At the DFT-PBE level, Zr substituting for Hf (site 3 of 4) in Hf2TiCN2 (space group P3m1) (8.33% Zr) shows a density of states N(E) averaged over approximately E$_{F}$ ± 0.4 eV of 0.290 states/eV per atom.
According to rev-vdW-DF2, MoTeSe (space group C2/m) (remark: doubtful) has a conduction-band effective mass of 0.60 m_0.